With PBE0-D3(BJ)/SMD//B3LYP-D4, we obtain for the hydrolysis of the Si–C bond in Si(OH)3-CH2CH2SiH3 (a cluster model of SiC or SiCO) by water in aqueous solution (3 further explicit waters, in pure water, direct path with no adduct) (remark: this method missed its lab check) an overall free-energy barrier ΔG‡ (25 °C, largest climb from the reactants or any earlier minimum) of 197.2 kJ/mol and a log₁₀(k_TST/s⁻¹) per bond (pure H₂O, 25 °C) of -21.8. With ωB97M-V/SMD//B3LYP-D4, we obtain for Si–O scission in SiO2 by NH2OH(aq) (attacking atom: O, cluster model: Si(OSiH3)F2-OSiH3) (3 further explicit waters, etchant at 1 mol/L, associative path) (remark: this method missed its lab check) an activation free energy at 25 °C (largest rise from the reactants or any earlier minimum, on or off the pathway) of 50.8 kJ/mol, a log10 of the pseudo-first-order Eyring rate constant per bond in s⁻¹ at 25 °C and 1 mol/L etchant of 3.9 and a log10 k_Eyring (second order, per bond, k in L mol⁻¹ s⁻¹, dilute limit, 25 °C) of 4.1. Calculations on the oxidation of the Ge–Si bond in the SiGe cluster model Ge(SiH3)2(OH)-SiH3 by HO2⁻ in water (3 further explicit waters, etchant at 1 mol/L, multistep oxidation) with LC-ωPBE-D3(BJ)/SMD//B3LYP-D4 (remark: this method missed its lab check; ωB97M-V's barriers for Ge and SiGe are far above those from measured etch rates) yield an overall free-energy barrier ΔG‡ (25 °C, largest climb from the reactants or any earlier minimum) of 76.8 kJ/mol and a log10 of the pseudo-first-order Eyring rate constant per bond in s⁻¹ at 25 °C and 1 mol/L etchant of -0.7. With ωB97M-V/SMD//B3LYP-D4, we obtain for the aqueous oxidation of the Si-Si bond of SiF2-Si on an edge of a ten-atom cage cut from silicon and capped with H, as on a (100) face (a cluster model of silicon) by HO2⁻ (3 further explicit waters, etchant at 1 mol/L, an alternative to the lowest path found, multistep oxidation) (remark: this method missed its lab check; rough, as a constrained structure stands in for a saddle) an overall free-energy barrier ΔG‡ (25 °C, largest climb from the reactants or any earlier minimum) of 34.1 kJ/mol. Calculations on Ge–H bond oxidation in Ge(GeH3)F2-H (germanium cluster model) by aqueous peracetic acid (PAA) (3 further explicit waters, etchant at 1 mol/L, one-step oxidation) with PBE0-D3(BJ)/SMD//B3LYP-D4 (remark: this method missed its lab check; B3LYP-D4 and ωB97M-V disagree, so the saddle may be misplaced; ωB97M-V's barriers for Ge and SiGe are far above those from measured etch rates) yield an overall free-energy barrier ΔG‡ (25 °C, largest climb from the reactants or any earlier minimum) of 107.6 kJ/mol and a log10 of the pseudo-first-order Eyring rate constant per bond in s⁻¹ at 25 °C and 1 mol/L etchant of -6.1. Calculations on the aqueous cleavage of the Si-N bond of Si(NHSiH3)2(OH)-NHSiH3 (a cluster model of silicon nitride) by H2PO4⁻ (3 further explicit waters, etchant at 1 mol/L, a second alternative to the lowest path found, associative path) with LC-ωPBE-D3(BJ)/SMD//B3LYP-D4 (remark: this method missed its lab check; ωB97M-V's Si-N barriers are far below those from measured etch rates) yield an overall free-energy barrier ΔG‡ (25 °C, largest climb from the reactants or any earlier minimum) of 65.4 kJ/mol. Calculations on the aqueous-phase F⁻ attack that cleaves the Si–N bond of the SiN_x model cluster Si(OH)3-NHSiH3 (no further explicit waters, etchant at 1 mol/L, associative path) with ωB97M-V/C-PCM//B3LYP-D4 (remark: this method missed its lab check; with so few waters the separated reactants lie too high, so the etchant seems too reactive; ωB97M-V's Si-N barriers are far below those from measured etch rates) yield an overall free-energy barrier ΔG‡ (25 °C, largest climb from the reactants or any earlier minimum) of 72.5 kJ/mol and a log10 of the pseudo-first-order Eyring rate constant per bond in s⁻¹ at 25 °C and 1 mol/L etchant of 0.1. Calculations on B–O scission in [BF3-OH]⁻(aq) by HF(aq) (3 further explicit waters, etchant at 1 mol/L, direct path with no adduct) with LC-ωPBE-D3(BJ)/SMD//B3LYP-D4 (remark: this method missed its lab check) yield an overall free-energy barrier ΔG‡ (25 °C, largest climb from the reactants or any earlier minimum) of 119.7 kJ/mol and a log10 of the pseudo-first-order Eyring rate constant per bond in s⁻¹ at 25 °C and 1 mol/L etchant of -8.2. With ωB97M-V/C-PCM//B3LYP-D4, we obtain for the solution-phase Si-Si bond oxidation of SiH2(OH)-SiH(SiH3)2 (Si cluster model, oxidizer: H2O2, solvent: water) (3 further explicit waters, etchant at 1 mol/L, multistep oxidation) (remark: this method missed its lab check) an overall free-energy barrier ΔG‡ (25 °C, largest climb from the reactants or any earlier minimum) of 90.8 kJ/mol and a log10 of the pseudo-first-order Eyring rate constant per bond in s⁻¹ at 25 °C and 1 mol/L etchant of -3.1. With ωB97M-V/SMD//B3LYP-D4, we obtain for the aqueous oxidation of the Ge-H bond of GeH(GeH3)2-H (a cluster model of germanium) by H2O2 with NH3 (3 further explicit waters, etchant at 1 mol/L, its parts already together, one-step oxidation) (remark: this method missed its lab check; B3LYP-D4 and ωB97M-V disagree, so the saddle may be misplaced; probably too high, as this functional overestimates saddles with a long O-O bond; ωB97M-V's barriers for Ge and SiGe are far above those from measured etch rates) an overall free-energy barrier ΔG‡ (25 °C, largest climb from the reactants or any earlier minimum) of 154.7 kJ/mol and a log10 of the Eyring rate constant per bond (s⁻¹) at 25 °C and 1 M preassociated etchant of -14.3. With PBE0-D3(BJ)/SMD//B3LYP-D4, we obtain for the aqueous-phase F⁻ attack that cleaves the Si–N bond of the SiN_x model cluster Si(NH2)2(OH)-NHSiH3 (3 further explicit waters, etchant at 1 mol/L, associative path) (remark: this method missed its lab check; ωB97M-V's Si-N barriers are far below those from measured etch rates) an overall free-energy barrier ΔG‡ (25 °C, largest climb from the reactants or any earlier minimum) of 68.5 kJ/mol and a log10 of the pseudo-first-order Eyring rate constant per bond in s⁻¹ at 25 °C and 1 mol/L etchant of 0.8. With r²SCAN-D4/SMD//B3LYP-D4, we obtain for aqueous Si-Ge scission with HF2⁻ as the etching species (Si(GeH3)F2-GeH3 cluster for SiGe) (3 further explicit waters, etchant at 1 mol/L, associative path) (remark: this method missed its lab check; B3LYP-D4 and ωB97M-V disagree, so the saddle may be misplaced; ωB97M-V's barriers for Ge and SiGe are far above those from measured etch rates) an overall free-energy barrier ΔG‡ (25 °C, largest climb from the reactants or any earlier minimum) of 30.9 kJ/mol and a log10 of the pseudo-first-order Eyring rate constant per bond in s⁻¹ at 25 °C and 1 mol/L etchant of 7.4. With ωB97M-V/C-PCM//B3LYP-D4, we obtain for the aqueous cleavage of the Si-O bond of Si(OH)3-OH by HF with acetic acid (3 further explicit waters, etchant at 1 mol/L, its parts already together, associative path) (remark: this method missed its lab check) an overall free-energy barrier ΔG‡ (25 °C, largest climb from the reactants or any earlier minimum) of 54.8 kJ/mol and a log10 of the Eyring rate constant per bond (s⁻¹) at 25 °C and 1 M preassociated etchant of 3.2. Calculations on the aqueous cleavage of the Si-N bond of Si(NH2)3-N(CH3)SiH3 (a cluster model of SiCN) by H3PO4 (3 further explicit waters, etchant at 1 mol/L, associative path) with r²SCAN-D4/SMD//B3LYP-D4 (remark: this method missed its lab check; probably overstates the barrier, as another protonated group would leave first; ωB97M-V's Si-N barriers are far below those from measured etch rates) yield an overall free-energy barrier ΔG‡ (25 °C, largest climb from the reactants or any earlier minimum) of 35.1 kJ/mol and a log10 of the pseudo-first-order Eyring rate constant per bond in s⁻¹ at 25 °C and 1 mol/L etchant of 6.6. With PBE0-D3(BJ)/SMD//B3LYP-D4, we obtain for aqueous Si-N acid hydrolysis of Si(NHSiH3)2(NH2)-NHSiH3 (SiN cluster model) with H3O⁺ (3 further explicit waters, etchant at 1 mol/L, associative path) (remark: this method missed its lab check; ωB97M-V's Si-N barriers are far below those from measured etch rates) an overall free-energy barrier ΔG‡ (25 °C, largest climb from the reactants or any earlier minimum) of 37.5 kJ/mol and a log10 of the pseudo-first-order Eyring rate constant per bond in s⁻¹ at 25 °C and 1 mol/L etchant of 6.2. Calculations on the aqueous cleavage of the Si-O bond of Si(CH3)(OH)2-OSiH3 (a cluster model of a low-k organosilicate) by HCl (3 further explicit waters, etchant at 1 mol/L, its parts already together, associative path) with ωB97M-V/C-PCM//B3LYP-D4 (remark: this method missed its lab check) yield an overall free-energy barrier ΔG‡ (25 °C, largest climb from the reactants or any earlier minimum) of 81.4 kJ/mol and a log10 of the Eyring rate constant per bond (s⁻¹) at 25 °C and 1 M preassociated etchant of -1.5. With DLPNO-CCSD(T)/CBS//B3LYP-D4 plus ωB97M-V/SMD solvation, we obtain for aqueous-phase Si–F bond scission in SiH3-F by water (aided by HF) (3 further explicit waters, etchant at 1 mol/L, an alternative to the lowest path found, associative path) (remark: this method missed its lab check) an overall free-energy barrier ΔG‡ (25 °C, largest climb from the reactants or any earlier minimum) of 78.6 kJ/mol. With ωB97M-V/SMD//B3LYP-D4, we obtain for aqueous Ge-Si scission with OH⁻ as the etching species (GeH3-SiH3 cluster for SiGe) (3 further explicit waters, etchant at 1 mol/L, direct path with no adduct) (remark: this method missed its lab check; ωB97M-V's barriers for Ge and SiGe are far above those from measured etch rates) an overall free-energy barrier ΔG‡ (25 °C, largest climb from the reactants or any earlier minimum) of 112.9 kJ/mol, a log10 of the pseudo-first-order Eyring rate constant per bond in s⁻¹ at 25 °C and 1 mol/L etchant of -7.0 and a log10 k_Eyring (second order, per bond, k in L mol⁻¹ s⁻¹, dilute limit, 25 °C) of -7.0. Calculations on the aqueous cleavage of the Si-O bond of Si(OSiH3)2F-OSiH3 (a cluster model of SiO2) by water (helped by NH4⁺) (3 further explicit waters, etchant at 1 mol/L, associative path) with PBE0-D3(BJ)/SMD//B3LYP-D4 (remark: this method missed its lab check) yield an overall free-energy barrier ΔG‡ (25 °C, largest climb from the reactants or any earlier minimum) of 66.5 kJ/mol and a log10 of the pseudo-first-order Eyring rate constant per bond in s⁻¹ at 25 °C and 1 mol/L etchant of 1.1. Calculations on H2SO4 attack on cluster-modeled low-k organosilicate (Si(CH3)(OH)2-OSiH3) in water with Si-O bond rupture (3 further explicit waters, etchant at 1 mol/L, its parts already together, associative path) with ωB97M-V/SMD//B3LYP-D4 (remark: this method missed its lab check) yield an overall free-energy barrier ΔG‡ (25 °C, largest climb from the reactants or any earlier minimum) of 81.3 kJ/mol and a log10 of the Eyring rate constant per bond (s⁻¹) at 25 °C and 1 M preassociated etchant of -1.5. Calculations on the aqueous cleavage of the Si-H bond of Si(GeH3)(SiH3)(OH)-H (a cluster model of SiGe) by OH⁻ (3 further explicit waters, etchant at 1 mol/L, associative path) with LC-ωPBE-D3(BJ)/SMD//B3LYP-D4 (remark: this method missed its lab check) yield an overall free-energy barrier ΔG‡ (25 °C, largest climb from the reactants or any earlier minimum) of 54.8 kJ/mol and a log10 of the pseudo-first-order Eyring rate constant per bond in s⁻¹ at 25 °C and 1 mol/L etchant of 3.2. Calculations on the oxidation of the Ge–H bond in the Ge cluster model Ge(GeH3)(OH)2-H by H2O2 in aqueous solution (3 further explicit waters, etchant at 1 mol/L, one-step oxidation) with r²SCAN-D4/SMD//B3LYP-D4 (remark: this method missed its lab check; B3LYP-D4 and ωB97M-V disagree, so the saddle may be misplaced; ωB97M-V's barriers for Ge and SiGe are far above those from measured etch rates) yield an overall free-energy barrier ΔG‡ (25 °C, largest climb from the reactants or any earlier minimum) of 82.2 kJ/mol and a log10 of the pseudo-first-order Eyring rate constant per bond in s⁻¹ at 25 °C and 1 mol/L etchant of -1.6. With ωB97M-V/C-PCM//B3LYP-D4, we obtain for the reaction of Ge(OH)2F–OGe(OH)3 (model compound for GeO2) with HF and the H3O⁺ ion that cleaves the Ge–O linkage in water (3 further explicit waters, etchant at 1 mol/L, its parts already together, associative path) (remark: this method missed its lab check) an overall free-energy barrier ΔG‡ (25 °C, largest climb from the reactants or any earlier minimum) of 32.9 kJ/mol and a log10 of the Eyring rate constant per bond (s⁻¹) at 25 °C and 1 M preassociated etchant of 7.0. With ωB97M-V/SMD//B3LYP-D4, we obtain for the aqueous cleavage of the Si-Ge bond of Si(GeH3)3-GeH3 (a cluster model of SiGe) by OH⁻ (3 further explicit waters, etchant at 1 mol/L, associative path) (remark: this method missed its lab check; ωB97M-V's barriers for Ge and SiGe are far above those from measured etch rates) an overall free-energy barrier ΔG‡ (25 °C, largest climb from the reactants or any earlier minimum) of 55.5 kJ/mol, a log10 of the pseudo-first-order Eyring rate constant per bond in s⁻¹ at 25 °C and 1 mol/L etchant of 3.1 and a log10 k_Eyring (second order, per bond, k in L mol⁻¹ s⁻¹, dilute limit, 25 °C) of 3.1.